Computed values

HfZrO3Te, neutral V_{Hf} in a sheet, 24-atom cell by WC → calculated energy gap between occupied and unoccupied states 0.000 eV
tetragonal SnSi4Ge5 (space group I-4m2, no. 119), neutral F_{i}, 30-atom cell by GGA-PBE → calculated energy gap between occupied and unoccupied states 0.000 eV
monoclinic TaNb3Sb4 (space group Cm, no. 8), Zr_{Nb} (site 2 of 4), 1 in 12 by GGA-PBE → calculated energy gap between occupied and unoccupied states 0.000 eV
Ge5Si (space group Cm), In substituting for Si, under +1.5% of biaxial strain in the (11-20) plane ({110} on the underlying cubic axes), 1 in 4 by DFT-LDA → calculated energy gap between occupied and unoccupied states 0.000 eV
trigonal W2SSeTe2 (space group P3m1, no. 156), Bi_{Te} (site 2 of 2), 1 in 8 by DFT-LDA → calculated energy gap between occupied and unoccupied states 0.000 eV
KS (space group P-62m), Br substituting for S (site 2 of 2), 16.7% Br by r2SCAN meta-GGA → calculated energy gap between occupied and unoccupied states 0.000 eV
trigonal ScInAlN3 (space group P3m1, no. 156), Sn_{In}, 1 in 4 by r2SCAN meta-GGA → calculated energy gap between occupied and unoccupied states 0.000 eV
monoclinic HfZrBr8 (space group P2, no. 3), Te_{Br} (site 2 of 4), 1 in 32 by PBE0@PBE → calculated energy gap between occupied and unoccupied states 1.870 eV, net magnetic moment of the simulation cell (spin only) 1 Bohr magnetons, maximum local spin moment 0.349 Bohr magnetons
Sn2Ge5Si (space group P3m1) by rSCAN → calculated energy gap between occupied and unoccupied states 0.000 eV
trigonal WMoS2Te2 (space group P3m1, no. 156), Sb_{S} (next to 3 Mo), 12.5% Sb by DFT-LDA → calculated energy gap between occupied and unoccupied states 0.000 eV
orthorhombic SnGeHf2O8 (space group Cmm2, no. 35), neutral V_{Hf} (site 2 of 2), 24-atom cell by r2SCAN0 → calculated energy gap between occupied and unoccupied states 0.000 eV, net magnetic moment of the simulation cell (spin only) 2 Bohr magnetons, maximum local spin moment 0.747 Bohr magnetons
cubic cesium hexabromoselenate (Cs2SeBr6) (space group Fm-3m, no. 225), Sr_{Cs}, 1 in 8 by GGA-PBE → calculated energy gap between occupied and unoccupied states 0.000 eV